{"formula": "ZrTiNbN₃", "sg": "C2/c, #15", "xc": "GGA-PBEsol", "density of states within about 0.4 eV of the Fermi energy [states/eV per atom]": 0.408}